DFT results

formula, functional, remark, energy of reaction with all species adsorbed separately [eV]
the reaction RuO(C6H6)* → RuO* + C6H6* on Ru(10-11), RPBE//rev-vdW-DF2, this method puts whole depositions too far uphill, -0.24